Crystal, Symmetry, Method, ρλ product along the least favorable axis [×10⁻¹⁶ Ω m²]
RhNi₃Si₄, Pm, r²SCAN, 32.6
Hf3Pd, Cmcm, r²SCAN, 30.1
Ba2PtZn, Amm2, r²SCAN, 33.0
Ag4Zn3Al, P4/mmm, r²SCAN, 11.6
Ca2ScZn3, Cmmm, r²SCAN, 21.4
GaAgMg, Pmma, r²SCAN, 13.8
TiHfCSe, P3̄m1, r²SCAN, 61.5
AuCuPdMg₃Y₃, P6̄, r²SCAN, 20.0
Au₄Cu₅Rh, P4/mmm, r²SCAN, 19.7
Pd₂Ca₃Ge₂, Pbcm, r²SCAN, 114
In₃CuSc₃Si₂, P6̄2m, r²SCAN, 26.0
RhCa₂N₂, I4/mmm, r²SCAN, 38.0